Simulation summary

[AM05] TiVSi4 in F222, biaxially strained by +1% in the (100) plane: density of states within about 0.2 eV of the Fermi energy = 0.351 states/eV per atom
[WC] TaNbCN in P3m1, at a pressure of 2.5 GPa: density of states within about 0.2 eV of the Fermi energy = 0.392 states/eV per atom, mean Fermi speed = 4.654 10⁵ m/s
[DFT (PBE)] Cu2SeTe, ultrathin sheet: density of states within about 0.2 eV of the Fermi energy = 0.502 states/eV per atom
[DFT (PBE)] Hf3Zr2N5 in R-3m, biaxially strained by -0.5% in the (0001) plane: density of states within about 0.2 eV of the Fermi energy = 0.334 states/eV per atom, energy relative to the unstrained structure = 0.868 meV atom⁻¹, average in-plane stress (σxx + σyy)/2 (tensile > 0) = -2.278 GPa
[BLYP] InAuO in Cmme (remark: doubtful): density of states within about 0.2 eV of the Fermi energy = 0.055 states/eV per atom
[DFT (PBEsol)] CoNbO4 in Cmmm, at a pressure of 10 GPa: density of states within about 0.2 eV of the Fermi energy = 0.348 states/eV per atom
[DFT (PBE)] PtNiSi2 in Pmn2_1, [010], [100] shear strain component = +3.38%: density of states within about 0.2 eV of the Fermi energy = 0.295 states/eV per atom, energy relative to the unstrained structure = 3.876 meV atom⁻¹, tangential stress = 2.637 GPa
[vdW-DF2] NiIn2SnO6 in P-6m2, +3.6% biaxial strain in the (0001) plane, other dimensions held: density of states within about 0.2 eV of the Fermi energy = 0.157 states/eV per atom
[DFT (r2SCAN)] Hf2Ti3B2C3 in Cm, biaxially strained by +1% in the (010) plane: density of states within about 0.2 eV of the Fermi energy = 0.294 states/eV per atom
[DFT (r2SCAN)] Ag3Cu3Sn2 in Pmm2, biaxially strained by +2% in the (001) plane: density of states within about 0.2 eV of the Fermi energy = 0.254 states/eV per atom, average in-plane stress (σxx + σyy)/2 (tensile > 0) = 2.093 GPa
[AM05] Zr2Ti3N5 in R-3m, +1% (0001) biaxial strain, out-of-plane dimension fixed: density of states within about 0.2 eV of the Fermi energy = 0.394 states/eV per atom, energy relative to the unstrained structure = 4.057 meV atom⁻¹, average in-plane stress (σxx + σyy)/2 (tensile > 0) = 6.056 GPa
[WC] elpasolite Rb2KVF6, -3.6% [111] uniaxial strain: density of states within about 0.2 eV of the Fermi energy = 0.750 states/eV per atom, spin polarization near the Fermi level = 100 %, largest on-site spin moment = 1.492 μ_B